DFT results

Crystal & Symmetry & Case & Theory & Remark & Result \\
\hline
Zr2BN & Cmcm & (010) surface & r²SCAN & - & surface energy 1.53 J/m2 \\
Ba6Lu3MgHO9Br4 & Amm2 & - & HSEsol & - & volume 19.4 Å³/atom \\
Lu15TaW7TcO48 & P1 & - & r²SCAN & - & density 9.61 g/cm³; energy above competing phases 14 meV/atom; cohesive energy 6.99 eV/atom; states at Fermi level 0.00 per eV per atom \\
CsCo4O8 & P63/mmc & - & r²SCAN & - & density 4.28 g/cm³; energy above competing phases 11 meV/atom; cohesive energy 4.56 eV/atom; states at Fermi level 0.32 per eV per atom \\
BaAu2SnSe4 & C2221 & - & HSE & - & computed band gap 1.54 eV \\
DyIn3O6 & Ia-3 & - & r²SCAN & 4f moments left out & net moment 0.00 μB/atom \\
Na2Ca9Sn3O4 & Cmmm & (010) surface & r²SCAN & on (010), N next to Ca, H to O & energy of NH3's fragments side by side in r2SCAN -1.06 eV \\
RhPd3SnTe & Pmn21 & (010) surface plane & RPBE & - & adsorption energy of H by RPBE -0.04 eV \\